Calculated properties

Crystal & Symmetry & System & Theory & Result & experiment \\
\hline
Er2FeCo2(130) slab & Cmce, No. 64 & - & r2SCAN & electron work function 3.48 eV & - \\
LaScCu4(0001) slab & P6/mmm, No. 191 & - & r2SCAN & electron work function 2.29 eV & - \\
Sc2Cu3Si & P63/mmc & (10-10) surface & r2SCAN & adsorption energy of the undissociated H2 molecule with the r²SCAN meta-GGA -0.22 eV & - \\
Ti4In2C & Pnnm, No. 58 & - & r2SCAN & calculated band gap 0.00 eV & - \\
Sr2FeMoO6 (SFMO) & I4/m, No. 87 & - & r2SCAN+U & largest site-resolved magnetic moment 3.95 Bohr magnetons; saturation magnetization 0.38 T; abs((N_↑ − N_↓)/(N_↑ + N_↓)) at EF 100 %; min(E_non-FM) − EFM 10 meV per magnetic atom & saturation magnetisation = 0.251 T (tetragonal double perovskite, room-temperature value implied) \\
Ti5GeN4 & P63/mmc, No. 194 & - & r2SCAN & volume per atom 10.8 Å³ per atom & - \\
Zr2Mn3Ni(10-17) slab & R-3m, No. 166 & - & r2SCAN & surface energy 2.17 J m-2 & - \\
Sr4Se3S & R-3m & (01-18) surface & r2SCAN+rVV10 & surface energy 0.52 J m-2 & - \\
CsNbN2 & Fd-3m, No. 227 & - & HSE06 & calculated Eg (direct) 2.57 eV; calculated electronic band gap Eg with SOC included 2.56 eV & - \\
MgSb2 & Immm & (114) surface & r2SCAN+rVV10 & surface energy 0.51 J m-2 & - \\
GaTi8N4 & I4/m & (100) surface & r2SCAN & electron work function 3.73 eV & - \\
BaSn2O3 & C2/c & - & r2SCAN & G-modulus 18 GPa; elastic modulus 48 GPa & - \\
Gd3Mg3In2Pb & P-62m, No. 189 & - & r2SCAN+rVV10 & volume per atom 26.1 Å³ per atom & - \\
Sr3ScCrO6 & R-3c, No. 167 & face: (0 1 2) & r2SCAN & contribution of {012} to the surface area of the equilibrium crystal shape (ECS) 0.0 % & - \\
SrMg2N2 & P-3m1, No. 164 & - & DD-RSH-CAM with spin-orbit coupling & calculated band gap 3.32 eV & - \\
Mg2CdS3 & Cmc21, No. 36 & - & HSE06 & net spin moment 0.00 μ_B/atom & - \\
CdAsP & I212121, No. 24 & - & HSE06+D3 & volume per atom 22.4 Å³ per atom & - \\
TiTaMo(010) slab & C2/m, No. 12 & - & r2SCAN+rVV10 & surface energy 2.79 J m-2 & - \\
YCu4Ge2 & P42/mnm, No. 136 & - & r2SCAN & E_form -0.36 eV/atom & - \\
ZnSnF4 & C2, No. 5 & - & rev-vdW-DF2 & volume per atom 14.7 Å³ per atom & - \\
YHf2N3 & P-3m1 & - & PBEsol & compression modulus 244 GPa & - \\
AcIr2Ga4 & Pnma, No. 62 & - & r2SCAN & volume per atom 19.1 Å³ per atom & - \\
ZnNi7B16O32 & C2 & - & r2SCAN+U & largest site-resolved magnetic moment 1.72 Bohr magnetons; saturation magnetization 0.05 T; min(E_non-FM) − EFM -6 meV per magnetic atom & - \\
Sc2Zr3N4 & P-3m1, No. 164 & niobium dissolved at low concentration & r2SCAN & Nb solution energy E_sol 0.40 eV; solution energy of Nb at the solubility limit 0.40 eV; volume change per Nb solute atom -4.5 Å3 & - \\